At the r2SCAN+rVV10 level, a single Ga adatom on Pt(111) (remark: the program warned about an electronic state) shows a distance to the nearest Pt atom (at the easiest hop's saddle) of 2.43 Å, a height above the clean surface's outermost atom (at the easiest hop's saddle) of 1.99 Å, a Bader charge (at the easiest hop's saddle) of 0.61 e and a magnitude of its Hirshfeld spin moment (at the easiest hop's saddle) of 0.00 μB.